DFT results

The Sn_Si-As_Si associate in Si was studied in HSE06, where its binding energy Eb for As_Si[+] + Sn_Si[0] ⇌ (As_Si-Sn_Si)[+] (isolated defects minus complex) equals 0.14 eV.
A V_Cl center in Cd1 Cl3 Rb1 [#62] (Wyckoff position 4c at (0.33, 0.25, 0.5)) was studied in r2SCAN+rVV10 with HSE06 band edges, where its ZPL for capture of a valence-band hole (initial charge state -1) equals 3.29 eV, its lattice reorganization energy λ (h⁺ capture, initial q = -1) equals 1.32 eV, its average phonon energy for hole capture in charge state -1 equals 18 meV, its Huang–Rhys factor S (lower bound, hole capture, q = -1) equals 71.8, its classical hole capture barrier (q = -1) equals 0.73 eV and its photoluminescence peak energy for radiative recombination of a valence-band hole with the defect in charge state -1 equals 1.97 eV.
Within r2SCAN with HSE06 band edges, a V_Ge center in Ge1 O8 Ti3 [#21] (remark: further charges may be stable) is found to have a ZPL of the conduction-band-to-defect transition (initial charge state 0) of 2.08 eV, an E_rel (e⁻ capture at q = 0) of 1.39 eV, a mean phonon energy ħω for electron capture at q = 0 of 103 meV and a classical electron capture barrier for charge state 0 of 0.08 eV.
A V_Sb center in Al1 Pd2 Sb1 Ti2 [#122] (optimal growth conditions for forming the defect) was studied in r2SCAN with HSE06 band edges, where its formation energy E_f of the defect with charge +1 for a Fermi level at the top of the valence band equals 2.99 eV, its formation energy E_f of the defect with charge 0 for a Fermi level at the top of the valence band equals 3.52 eV, its formation energy E_f of the defect with charge -1 for a Fermi level at the top of the valence band equals 4.18 eV, its formation energy E_f of the defect with charge -2 for a Fermi level at the top of the valence band equals 4.97 eV and its formation energy E_f of the defect with charge -3 for a Fermi level at the top of the valence band equals 6.09 eV.
A K_Ba center in Ba3 Nb2 O18 P4 [#2] (2i site at (0.51, 0.77, 0.41)) was studied in r2SCAN with HSE06 band edges (remark: further charges may be stable), where its ZPL of the conduction-band-to-defect transition (initial charge state 0) equals 3.32 eV, its E_rel (e⁻ capture at q = 0) equals 1.49 eV, its mean phonon energy ħω for electron capture at q = 0 equals 71 meV, its classical electron capture barrier for charge state 0 equals 0.56 eV, its vertical emission energy for radiative electron capture by the 0 state equals 1.83 eV and its spectral width of the emission at T = 300 K (e⁻ capture, initial q = 0) equals 0.82 eV.
A C_O center in Na2 O5 Te2 [#15] (Wyckoff site 8f, x = 0.15, y = 0.5, z = 0.25) was studied in HSE06 (remark: further charges may be stable), where its (2+/3+) thermodynamic transition level above the valence band edge equals 0.35 eV, its (2+/3+) thermodynamic transition level below the conduction band edge equals 3.74 eV, its (2-/2+) thermodynamic transition level above the valence band edge equals 2.85 eV and its (2-/2+) thermodynamic transition level below the conduction band edge equals 1.24 eV.
Within r2SCAN, the (103) surface of BiOSe [I4/mmm] (ending in half a plane of Bi over OSe) is found to have a change in distance of the outermost Bi atoms from the slab midplane on relaxation of -0.17 Å.
The (010) facet of C3 Cr1 Sc2 [#55] (C-terminated, with Sc beneath) was studied in r2SCAN, where its mean in-plane tensile surface stress equals 0.3 N/m.
Te vacancy in P2Te2O9 [Cc] (site 4a at 0.03 0.47 0.06, in the growth that favours it most) was studied in r2SCAN with HSE06 band edges (remark: further charges may be stable), where its formation energy E_f of the defect with charge 0 for a Fermi level at the top of the valence band equals 6.13 eV, its formation energy E_f of the defect with charge -1 for a Fermi level at the top of the valence band equals 7.53 eV, its formation energy E_f of the defect with charge -2 for a Fermi level at the top of the valence band equals 9.06 eV and its formation energy E_f of the defect with charge -4 for a Fermi level at the top of the valence band equals 14.07 eV.
Within r2SCAN+rVV10, Cd1 Hg1 Te2 [#156] is found to have a ΔEf of -0.33 eV per atom.
A Zn_Sr center in As1 F1 Sr1 Zn1 [#129] was studied in r2SCAN with HSE06 band edges, where its unpaired electron count at charge 0 equals 0.00, its unpaired electron count at charge -1 equals 1 and its unpaired electron count at charge -2 equals 0.00.
The (011) facet of Cu1 Ga1 S1 Te1 [#24] (Cu-terminated, with Te beneath, from the bulk band edges) was studied in r2SCAN, where its CBM depth below vacuum equals 4.16 eV.
The O_N-Hf_Si associate in β-Si3N4 was studied in HSE06, where its total magnetic moment in charge state +1 equals 0 μB and its total magnetic moment in charge state -3 equals 0 μB.
The (010) surface of alpha-PbO2-type SnO2 [Pbcn] (ending in 2 O over Sn, from the bulk band edges) was studied in HSE06, where its CBM depth below vacuum equals 5.62 eV. Experimentally, SnO2 (P42/mnm) has an electron affinity of 4.8 eV.
The (110) surface of Ca3SiO [Pm-3m] (ending in half a plane of Ca over CaSiO, from the bulk band edges) was studied in HSE06 (remark: The ionisation energy lies outside the usual range, so it may be wrong), where its VBM depth below vacuum equals 1.65 eV.
Within r2SCAN, a neutral V_In center in In2 S3 [#141] (8e (0, 0.25, 0.2), In-rich environment) is found to have a formation energy without structural relaxation of 5.92 eV and a total magnetic moment change ΔM of 1 μB.